First-principles data

IrCo4Pt in P-3m1, (11-20) surface, 7.8 Å film
functional: PBEsol
magnetization M: 1.29 μB/atom

Si4C in I41/amd, tetragonal, P_Si (next to 2 C), 1 out of 40
functional: PBEsol
DOS near E_F (about ±0.4 eV): 0.150 states/eV per atom

Pt4NaNi11 in Amm2, orthorhombic, pair in the close arrangement
functional: r2SCAN
shortest Na···Na pair distance d_min: 2.483 angstrom

Zr5C4N in C2/m, neutral C vacancy (site 2 of 2), 30-atom cell
functional: HSE06
DOS near E_F (about ±0.4 eV): 0.182 states/eV per atom

K2ScTlBr6 in R3, rhombohedral, neutral Ne_i, supercell size: 30 atoms
functional: HSE06
remark: doubtful: the cells may differ in a second way, such as a distortion that only some of them made, so their differences needn't come from the stated change
calculated largest gap near E_F: 4.003 eV
calculated energy gap between occupied and unoccupied states: 4.003 eV

BaNiSnGe2 in Fmm2, orthorhombic
functional: r2SCAN
cell length a: 6.536 angstrom
lattice constant b: 6.554 angstrom
unit-cell edge length c: 10.34 angstrom
D_calc: 6.900 g/cm3
mean nearest-neighbour distance: 2.690 angstrom
average distance d_avg from Ba to the 17 nearest atoms: 3.506 angstrom

(110) Pd2Ag2Al surface in I4/mmm, tetragonal, d_slab = 8.2 Å
functional: PBEsol
remark: doubtful
DOS near E_F (about ±0.2 eV): 0.266 states/eV per atom

Zn7Ga3 in P-1
functional: r2SCAN
DOS near E_F (about ±0.4 eV): 0.231 states/eV per atom

Ba2HgAsP in Cmc21, orthorhombic
functional: TPSS
remark: doubtful: it includes the strain energy of another functional's geometry
energy relative to the composition-weighted average of Ba2HgAs2 and Ba2HgP2 in their Cmc21 forms: -4.914 meV atom⁻¹

FrLiAg2S2 in C2/m, monoclinic
functional: PBEsol
mean atomic volume: 31.1 Å³/atom

(11-20) HgZn2Se2Te surface in P3m1, trigonal, d_slab = 4.2 Å
functional: PBEsol
surface energy γ: 0.22 J m-2

(110) ScZr4Ru5 surface in P4/mmm, tetragonal, d_slab = 9.1 Å
functional: MS-PBEl
remark: doubtful: it includes the strain energy of another functional's geometry
surface energy γ: 2.34 J m-2

CaSn2Se3 in C2/m
functional: r2SCAN
calculated VBM–CBM gap: 0.64 eV

(11-20) V3Ru3Ga2 surface in R3m, rhombohedral, d_slab = 4.2 Å
functional: r2SCAN
mean nearest-neighbour distance: 2.360 angstrom
extent of the slab's atomic coordinates along the surface normal: 3.223 angstrom
shortest interatomic distance: 2.211 angstrom

(010) Hg2ZnS3 surface in Cmc21, orthorhombic, d_slab = 7.0 Å
functional: r2SCAN+D3(BJ)+SOC
IP: 5.87 eV

(110) Y5ScAl4 surface in P4/mmm, tetragonal, d_slab = 10.1 Å
functional: HSE06
workfunction: 3.37 eV

Sn2Si5 in P1, triclinic, P_Si (site 7 of 10), 1 out of 20
functional: PBEsol
substitution energy E_sub: 0.30 eV

Sn4S6SeTe in P3m1, trigonal, Sb_Sn (site 4 of 4), 1 out of 16
functional: PET-OMAD-S (machine-learned potential)
remark: doubtful: it includes the strain energy of another functional's geometry
substitution energy E_sub: 0.90 eV

Ni8Te in I4/mmm, (001) surface, 7.2 Å film
functional: LDA
remark: doubtful: it includes the strain energy of another functional's geometry
surface energy γ: 2.54 J m-2

NaBa2Ta3O9 in P-3m1, trigonal, neutral V_O (5-fold site), supercell size: 30 atoms, reference: pure elements
functional: r2SCAN
formation energy E_f: 7.07 eV

BaPd2Ga in P63/mmc, (11-20) surface, 8.8 Å film
functional: r2SCAN+SOC
remark: doubtful: it includes the strain energy of another functional's geometry
surface energy γ: 0.85 J m-2

TiPt3S8 in P-3m1, trigonal, neutral V_Ti, supercell size: 48 atoms, reference: pure elements
functional: r2SCAN+D3(BJ)-ATM
formation energy E_f: 8.17 eV

ScHfP2 in R-3m, (10-10) surface, 5.3 Å film
functional: PBEsol
workfunction: 4.20 eV

Pd8GaGe2 in Immm, orthorhombic, Cd_Pd (next to 2 Ga, 2 Ge and 7 Pd), 4.17% Cd doping
functional: r2SCAN
cell length a: 3.949 angstrom
lattice constant b: 7.168 angstrom
unit-cell edge length c: 11.83 angstrom
average nearest-neighbor distance at the 11-coordinate dopant site: 2.848 angstrom
relative change in mean atomic volume: 1.222 %

PdNiAu2Sn6 in P21/c, monoclinic
functional: r2SCAN+rVV10
enthalpy of formation: -0.17 eV per atom

(001) BiInO3 surface in Pnma, orthorhombic, d_slab = 8.4 Å
functional: PBEsol
calculated VBM–CBM gap: 2.32 eV

Fe13Ge3 in Pm-3m, cubic, Pd_Ge, 1 out of 6
functional: r2SCAN+rVV10
DOS near E_F (about ±0.4 eV): 0.614 states/eV per atom
degree of spin polarisation around E_F: -44.62 %
net μ_spin per cell: 69.14 μ_B
maximum local spin moment: 2.861 μ_B

FePd6Au5 in Cmmm, orthorhombic
functional: EAM (force field)
remark: without LO-TO splitting
highest optical phonon frequency at Γ: 190 cm-1

NiAl2O4 in I41/amd, tetragonal, Hf_Al, 1 out of 8
functional: N12
substitution energy E_sub: -0.97 eV

MgNi6In5 in C2/m, monoclinic
functional: r2SCAN
enthalpy of formation: -0.14 eV per atom

Ir2RhS8 in P-1
functional: PBEsol
mean atomic volume: 16.2 Å³/atom

Sc3P2 in Pnma, orthorhombic
functional: PBEsol
DOS near E_F (about ±0.4 eV): 0.755 states/eV per atom